DFT results

Within r²SCAN, monoclinic SnSiO4 (space group Cc, no. 9) (uniaxially strained by +2.4% along [010], zero transverse strain) is found to have an avg. NN distance rNN of 1.671 Å, a shortest Si nearest-neighbour distance of 1.608 Å and a maximum distance from Si to its first-shell neighbors of 1.641 Å.

Within GGA-PBE, orthorhombic HoMn2CAs (space group Cmcm, no. 63) is found to have an E_f of -0.5 eV per atom.